Simulation summary

With binary-encounter-Bethe (BEB) theory on G0W0 levels//ωB97X-D3(BJ), we obtain for gaseous BCl(OH)2 (name: chlorodihydroxyborane) (remark: not checked against measurements) a total electron impact ionisation cross-section at 15 eV of 0.639 Å², a total electron impact ionisation cross-section at 20 eV of 2.37 Å², a total electron impact ionisation cross-section at 30 eV of 5.14 Å², a total electron impact ionisation cross-section at 50 eV of 7.72 Å², a total electron impact ionisation cross-section at 70 eV of 8.47 Å² and a total electron impact ionisation cross-section at 100 eV of 8.48 Å².